{"compound": "reactant complex of the gas-phase protolysis Rh(Me-amd)(CO)2 + HCl → RhCl(CO)2 + HMe-amd", "system": "singlet; HMe-amd: N,N'-dimethylacetamidine, Me-amd: N,N'-dimethylacetamidinate", "method": "ωB97X-D3(BJ)", "distance between the Rh and N atoms whose bond is broken in the reaction [Å]": 2.07, "Rh-N Mayer bond order (bond broken by the reaction)": 0.84, "distance between the H and Cl atoms whose bond is broken in the reaction [Å]": 1.33, "H-Cl Mayer bond order (bond broken by the reaction)": 0.89, "Rh-Cl bond distance (bond that forms during the reaction) [Å]": 3.91, "Rh–Cl Mayer BO (bond made in the reaction)": 0.04}
{"compound": "gaseous Rh(NH2)2⁻", "system": "triplet, anion of: diamidorhodium", "method": "ωB97X-D3(BJ)", "remark": "a ground state's spin is unsure", "center–ligand internuclear distance R(Rh–N) [Å]": 2.002, "∠N–Rh–N [deg]": 180}
{"compound": "gaseous Rh(NH2)(chd)⁻", "system": "doublet, anion of: amido(1,3-cyclohexadiene)rhodium", "method": "ωB97X-D3(BJ)", "R_Rh–N [Å]": 2.011, "minimum Rh–C distance between central atom and ligand [Å]": 2.117, "longest Rh(center)–C(ligand) distance [Å]": 2.233, "N-Rh-chd angle [degrees]": 155}
{"compound": "gaseous Rh(Me-amd)2⁻", "system": "singlet, anion of: bis(N,N'-dimethylacetamidinato)rhodium", "method": "ωB97X-D3(BJ)", "center–ligand internuclear distance R(Rh–N) [Å]": 2.109, "smallest N–Rh–N bond angle [deg]": 62, "maximum N-Rh-N angle [deg]": 180}
{"compound": "gas-phase formation of Rh(CH2CHCH2)2(NH2NH) and CH3CHCH2 from Rh(CH2CHCH2)3 and N2H4 by protonolysis", "method": "ωB97X-D3(BJ)", "newly formed Rh–N bond distance in product 1 [Å]": 2.05, "Rh–N Mayer bond order in the first product (new bond)": 1.20, "Hirshfeld charge of Rh in the first product [e]": 0.39, "r_H–C (new bond in product 2) [Å]": 1.10, "MBO of the newly formed H–C bond in product 2": 0.96}
{"compound": "the gas-phase protolysis Rh(CH2CHCH2)(CO)2 + N2H4 → Rh(NH2NH)(CO)2 + CH3CHCH2", "method": "ωB97X-D3(BJ)", "newly formed Rh–N bond distance in product 1 [Å]": 2.01, "Rh–N Mayer bond order in the first product (new bond)": 1.17, "Hirshfeld charge of Rh in the first product [e]": 0.15, "r_H–C (new bond in product 2) [Å]": 1.10, "MBO of the newly formed H–C bond in product 2": 0.96}
{"compound": "formation of Rh(N(CH3)2)(CO)2 and SiH3Cl from RhCl(CO)2 and SiH3N(CH3)2 by gas-phase ligand exchange", "method": "ωB97X-D3(BJ)", "newly formed Rh–N bond distance in product 1 [Å]": 1.91, "Rh–N Mayer bond order in the first product (new bond)": 0.80, "Hirshfeld charge of Rh in the first product [e]": 0.22, "r_Si–Cl (new bond in product 2) [Å]": 2.05, "MBO of the newly formed Si–Cl bond in product 2": 1.13, "partial atomic charge of silicon in the second product (Hirshfeld method) [e]": 0.34}
{"compound": "gaseous Rh(NH2)⁻", "system": "doublet, anion of: amidorhodium", "method": "ωB97X-D3(BJ)", "R_Rh–N [Å]": 2.000}
{"compound": "the gas-phase protolysis RhCl(CO)2 + (CH3)3CNH2 → Rh((CH3)3CNH)(CO)2 + HCl", "method": "ωB97X-D3(BJ)", "newly formed Rh–N bond distance in product 1 [Å]": 1.91, "Rh–N Mayer bond order in the first product (new bond)": 0.88, "Hirshfeld charge of Rh in the first product [e]": 0.22, "r_H–Cl (new bond in product 2) [Å]": 1.28, "MBO of the newly formed H–Cl bond in product 2": 0.99}